Computed values

EuAcCl4 (C2/c) by r²SCAN+rVV10 -> net moment 1.18 μB per atom